Simulation summary

r2SCAN+rVV10 run on wurtzite AlN with O on 6.25% of the anion sites and compensating vacancies on 2.08% of the cation sites, (0001) film at -2% biaxial strain, Al47N45O3 cell (remark: this method missed its lab check) finished: in-plane optical dielectric constant (perpendicular to c) = 4.05, high-frequency relative permittivity ε∞ along c = 4.27
RPBE run on lone Cu atom adsorbed on Mo(110) with both in-plane lattice constants expanded by 1.5% (remark: the same calculation in r2SCAN+rVV10 missed its lab check on metal adatoms) finished: energy of adsorption from the free atom (negative for stable adsorption) = -2.940 eV